| formula | space group | method | result |
|---|---|---|---|
| SbAs3O4F4 | P1, no. 1 | r2SCAN50 | calculated Eg 7.5 eV |
| AlNiFeTa | I-4m2, no. 119 | HSE06 hybrid DFT | total magnetic moment per atom 0.5 Bohr magnetons per atom |